{"compound": "bare Cu(111) versus methylated amorphous SiO2 (a model of SiOCH), with 2.8 Si-CH3 and 1.4 OH per nm²", "system": "initial uptake of bis(ethylcyclopentadienyl)ruthenium after the inhibitor methanethiol (100 Pa; a layer with a one-molecule gap in each cell wherever it stays), precursor pressure at the surface 10 Pa", "method": "transition-state theory on r2SCAN+rVV10 (no better than guessing on published processes)", "remark": "this method missed its lab check on sticking probabilities; first steps on ideal surfaces, not a film's selectivity; one patch of a glass that a learned potential made; the limits are for a further step that takes 1 s or no time; the slab may have a lower form; this approach missed its lab check on selectivity", "lower limit of log10 of the uptake-rate ratio Cu(111)/SiOCH at 150 °C": 5.5, "upper bound of log_10(r_Cu(111)/r_SiOCH), r = uptake rate, at 150 °C": 9.4}